Simulation summary

## Hf4Ru3Ir, slab cut parallel to the (100) plane, around 11 Å thick, {110} surface in the parent cubic setting
mBEEF results
electron work function: 4.5 eV